Simulation summary

| crystal | functional | remark | formation energy when neutral (from hcp Mg) [eV] |
|---|---|---|---|
| Mg adatom on a freestanding 2H-MoTe₂ monolayer | HSE | not checked against measurements | 1.39 |